Calculations on a (100)-oriented Ca6AgGa5 surface in Cmmm, #65 (d_slab = 7.7 Å) with GGA-PBEsol (remark: doubtful: the cells may differ in a second way, such as a distortion that only some of them made, so their differences needn't come from the stated change) yield a density of states within about 0.2 eV of the Fermi level of 0.673 states/eV per atom.

With HSE06, we obtain for a (110)-oriented LaZnSi surface in I4_1md, #109 (d_slab = 6.0 Å) (remark: doubtful: it includes the strain energy of another functional's geometry) a surface energy of 1.14 J/m2.

Calculations on a neutral Se-on-Si antisite in Ba2SiSe5 in Cm (32-atom cell, from the pure elements) with LDA (remark: doubtful: it includes the strain energy of another functional's geometry) yield a defect formation energy of 2.05 eV.

With MVS, we obtain for Rh3In4 in R-3m, #166 a density of states within about 0.2 eV of the Fermi level of 0.473 states/eV per atom.

Calculations on Cd_Al in Ga2AlN3 in Cc, #9 (1/6 substitution) with r²SCAN yield a net spin moment of the cell of 1 μB and a largest spin moment on one atom of 0.190 μB.

Calculations on W_V in Nb2V3Al in R-3m, #166 (1/12 substitution) with MGGAC yield a density of states within about 0.4 eV of the Fermi level of 0.989 states/eV per atom.

With rVV10, we obtain for CoS2O6F2 in P-3 a net moment of 0.27 μB/atom.

Calculations on vanadium on the Ta site (site 2 of 2) in Ta2WMoN4 in P2/m, #10 (1/8 substitution) with r2SCAN+SOC yield a density of states within about 0.4 eV of the Fermi level of 0.400 states/eV per atom.

With GGA-PBEsol, we obtain for Na_Ni in Ni2B in I4/mcm, #140 (1/16 substitution) a substitution energy of 3.08 eV.

Calculations on a neutral Ta-on-Te antisite (next to 3 Cu and 1 Ta) in Cu6TaVTe8 in P-4m2 (32-atom cell, from the pure elements) with GGA-PBEsol yield a defect formation energy of 5.23 eV.

Calculations on Ba2Lu2O5 in Ima2, #46 with r²SCAN yield a calculated widest gap near the Fermi level of 2.611 eV and a calculated gap between filled and empty levels of 2.611 eV.

Calculations on Ti4NbRu5 in P4/mmm, #123 with MACE-MPA-0 (machine-learned potential) yield a lowest optical phonon at the zone centre (negative if imaginary) of 54.78 cm⁻¹.